First-principles data

Formula & Symmetry & Functional & Remark & Energy of mixing ΔE_mix (reference states: BaAgO2 and BaAgS2, both in space group P4/mmm) [meV/atom] \\
\hline
AgBaSO & #47 & MACE-MPA-0 (machine-learned potential) & doubtful: the cell and its end members may not have kept one structure & 102.2 \\